Task: estimate the r²SCAN with HSE06 band edges result for F on O's site in Bi2S6O21 (P-1) (site 2i at 0.26 0.72 0.44).
Answer: number of unpaired electrons in the +1 charge state 0.00, number of unpaired electrons in the 0 charge state 1 and number of unpaired electrons in the -1 charge state 0.00

Q: What does r²SCAN with HSE06 band edges give for the Liᵢ defect in monoclinic O5 Ta2 (Cm, monoclinic) (remark: further charges may be stable)?
A: The number of unpaired electrons in the +1 charge state is 0.00 and the number of unpaired electrons in the 0 charge state is 1.